Calculated properties

MnAu2 in I4/mmm, neutral Mn vacancy, 27-atom cell / GGA-PBE / average outward relaxation of the first-neighbor shell around the defect -0.037 Å / greatest distance moved by any host atom 0.051 Å